Computed values

Within DFT (r2SCAN), La2AgAl7 (P-4m2) is found to have a lanthanum 5d density of states at the Fermi energy per eV per lanthanum atom of 0.39, a lanthanum 4f density of states at the Fermi energy per eV per lanthanum atom of 0.11, a silver 4d density of states at the Fermi energy per eV per silver atom of 0.040 and an aluminum 3p density of states at the Fermi energy per eV per aluminum atom of 0.16. Sr2RhAu (P21/m) was studied in DFT (r2SCAN), where its strontium 4d density of states at the Fermi energy per eV per strontium atom equals 0.18, its rhodium 4d density of states at the Fermi energy per eV per rhodium atom equals 0.40 and its gold 5d density of states at the Fermi energy per eV per gold atom equals 0.046. Sc2TaCo5B2 (P4/mbm) was studied in DFT (r2SCAN), where its scandium 3d density of states at the Fermi energy per eV per scandium atom equals 0.21, its tantalum 5d density of states at the Fermi energy per eV per tantalum atom equals 0.35, its cobalt 3d density of states at the Fermi energy per eV per cobalt atom equals 0.29 and its boron 2p density of states at the Fermi energy per eV per boron atom equals 0.13. Within DFT (r2SCAN), Co2Ge3 (C2/c) is found to have a cobalt 3d density of states at the Fermi energy per eV per cobalt atom of 0.56, a germanium 4s density of states at the Fermi energy per eV per germanium atom of 0.027 and a germanium 4p density of states at the Fermi energy per eV per germanium atom of 0.16. LaPd3Al2 (Cmcm) was studied in DFT (r2SCAN), where its lanthanum 5d density of states at the Fermi energy per eV per lanthanum atom equals 0.75, its lanthanum 4f density of states at the Fermi energy per eV per lanthanum atom equals 0.087, its palladium 4d density of states at the Fermi energy per eV per palladium atom equals 0.18 and its aluminum 3p density of states at the Fermi energy per eV per aluminum atom equals 0.53. Sc2W2C3 (C2/m) was studied in DFT (r2SCAN), where its scandium 3d density of states at the Fermi energy per eV per scandium atom equals 0.24, its tungsten 5d density of states at the Fermi energy per eV per tungsten atom equals 0.53 and its carbon 2p density of states at the Fermi energy per eV per carbon atom equals 0.094. La3IrIn3Sn2 (P-62m) was studied in DFT (r2SCAN), where its tin 5p density of states at the Fermi energy per eV per tin atom equals 0.085. Within DFT (r2SCAN), LaTiTaGe2 (I-4m2) is found to have a lanthanum 5d density of states at the Fermi energy per eV per lanthanum atom of 0.43, a lanthanum 4f density of states at the Fermi energy per eV per lanthanum atom of 0.075, a titanium 3d density of states at the Fermi energy per eV per titanium atom of 1.17, a tantalum 5d density of states at the Fermi energy per eV per tantalum atom of 1.09, a germanium 4s density of states at the Fermi energy per eV per germanium atom of 0.007 and a germanium 4p density of states at the Fermi energy per eV per germanium atom of 0.13. Ni2Zn3Ge (Fd-3m) was studied in DFT (r2SCAN), where its nickel 3d density of states at the Fermi energy per eV per nickel atom equals 0.40, its zinc 3d density of states at the Fermi energy per eV per zinc atom equals 0.008, its germanium 4s density of states at the Fermi energy per eV per germanium atom equals 0.034 and its germanium 4p density of states at the Fermi energy per eV per germanium atom equals 0.45. Within DFT (r2SCAN), VCoB3 (Cmcm) is found to have a vanadium 3d density of states at the Fermi energy per eV per vanadium atom of 0.94, a cobalt 3d density of states at the Fermi energy per eV per cobalt atom of 0.55 and a boron 2p density of states at the Fermi energy per eV per boron atom of 0.053. Sr3YCo2O8 (Pm) was studied in r2SCAN+U, where its strontium 4d density of states at the Fermi energy per eV per strontium atom equals 0.004, its yttrium 4d density of states at the Fermi energy per eV per yttrium atom equals 0.005, its cobalt 3d density of states at the Fermi energy per eV per cobalt atom equals 0.14 and its oxygen 2p density of states at the Fermi energy per eV per oxygen atom equals 0.055. TiCoAl (P63/mmc) was studied in DFT (r2SCAN), where its titanium 3d density of states at the Fermi energy per eV per titanium atom equals 0.19, its cobalt 3d density of states at the Fermi energy per eV per cobalt atom equals 0.12 and its aluminum 3p density of states at the Fermi energy per eV per aluminum atom equals 0.028. Within DFT (r2SCAN), LaPd2Bi (Pmmn) is found to have a lanthanum 5d density of states at the Fermi energy per eV per lanthanum atom of 0.35, a lanthanum 4f density of states at the Fermi energy per eV per lanthanum atom of 0.030, a palladium 4d density of states at the Fermi energy per eV per palladium atom of 0.088, a bismuth 6s density of states at the Fermi energy per eV per bismuth atom of 0.021 and a bismuth 6p density of states at the Fermi energy per eV per bismuth atom of 0.12. CaPd3In6 (P21/m) was studied in DFT (r2SCAN), where its calcium 3d density of states at the Fermi energy per eV per calcium atom equals 0.31, its palladium 4d density of states at the Fermi energy per eV per palladium atom equals 0.16, its indium 5s density of states at the Fermi energy per eV per indium atom equals 0.077 and its indium 5p density of states at the Fermi energy per eV per indium atom equals 0.34. Pd5Zn2As (Pbam) was studied in DFT (r2SCAN), where its palladium 4d density of states at the Fermi energy per eV per palladium atom equals 0.27, its zinc 3d density of states at the Fermi energy per eV per zinc atom equals 0.003, its arsenic 4s density of states at the Fermi energy per eV per arsenic atom equals 0.077 and its arsenic 4p density of states at the Fermi energy per eV per arsenic atom equals 0.43. Sc4Mg3Bi (C2/m) was studied in DFT (r2SCAN), where its scandium 3d density of states at the Fermi energy per eV per scandium atom equals 1.17, its bismuth 6s density of states at the Fermi energy per eV per bismuth atom equals 0.009 and its bismuth 6p density of states at the Fermi energy per eV per bismuth atom equals 0.17. Within DFT (r2SCAN), Ag9Ge2O8I (C2/m) is found to have a silver 4d density of states at the Fermi energy per eV per silver atom of 0.041, a germanium 4s density of states at the Fermi energy per eV per germanium atom of 0.001, a germanium 4p density of states at the Fermi energy per eV per germanium atom of 0.002, an oxygen 2p density of states at the Fermi energy per eV per oxygen atom of 0.032 and an iodine 5p density of states at the Fermi energy per eV per iodine atom of 0.17. zirconium carbosulfide MAX phase was studied in DFT (r2SCAN), where its zirconium 4d density of states at the Fermi energy per eV per zirconium atom equals 0.31, its carbon 2p density of states at the Fermi energy per eV per carbon atom equals 0.030 and its sulfur 3p density of states at the Fermi energy per eV per sulfur atom equals 0.031. Within DFT (r2SCAN), Pr3CoGe2 (Pnma) is found to have a praseodymium 5d density of states at the Fermi energy per eV per praseodymium atom of 0.50, a cobalt 3d density of states at the Fermi energy per eV per cobalt atom of 0.68, a germanium 4s density of states at the Fermi energy per eV per germanium atom of 0.008 and a germanium 4p density of states at the Fermi energy per eV per germanium atom of 0.23. Within DFT (r2SCAN), Hf4Co (I4/m) is found to have a hafnium 5d density of states at the Fermi energy per eV per hafnium atom of 0.98 and a cobalt 3d density of states at the Fermi energy per eV per cobalt atom of 0.34. Zr3RhPd2 (Cmmm) was studied in DFT (r2SCAN), where its zirconium 4d density of states at the Fermi energy per eV per zirconium atom equals 1.27, its rhodium 4d density of states at the Fermi energy per eV per rhodium atom equals 0.51 and its palladium 4d density of states at the Fermi energy per eV per palladium atom equals 0.33. Within DFT (r2SCAN), Y6PtS5 (C2/m) is found to have an yttrium 4d density of states at the Fermi energy per eV per yttrium atom of 0.41, a platinum 5d density of states at the Fermi energy per eV per platinum atom of 0.066 and a sulfur 3p density of states at the Fermi energy per eV per sulfur atom of 0.045. Within r2SCAN+rVV10, Y4SiSb2 (I-42d) is found to have an yttrium 4d density of states at the Fermi energy per eV per yttrium atom of 0.80, a silicon 3p density of states at the Fermi energy per eV per silicon atom of 0.11, an antimony 5s density of states at the Fermi energy per eV per antimony atom of 0.008 and an antimony 5p density of states at the Fermi energy per eV per antimony atom of 0.090. Within DFT (r2SCAN), TaPd9In2 (P4/mmm) is found to have a tantalum 5d density of states at the Fermi energy per eV per tantalum atom of 0.33, a palladium 4d density of states at the Fermi energy per eV per palladium atom of 0.17, an indium 5s density of states at the Fermi energy per eV per indium atom of 0.094 and an indium 5p density of states at the Fermi energy per eV per indium atom of 0.15.